compound; space group; method; near-Fermi-level density of states (DOS, window half-width ≈ 0.2 eV) [states/eV per atom]
TaSnSe4; P-6m2, no. 187; rVV10; 0.609